DFT results

## m-HfO2, nearest-neighbor Nb_Hf–O_i pair
r²SCAN results
remark: the host may rearrange around Nb_Hf–O_i(-3)
complex binding energy (isolated defects minus complex) for (Nb_Hf-O_i)^-3 from Nb_Hf^-1 + O_i^-2: -0.06 eV

## rhombohedral LaAlO3, nearest-neighbor Mg_Al–N_O pair
HSE results
remark: Mg_Al–N_O(+1) is lower with its parts further apart; the host may rearrange around N_O(+2)
complex binding energy (isolated defects minus complex) for (Mg_Al-N_O)^+1 from Mg_Al^-1 + N_O^+2: 0.38 eV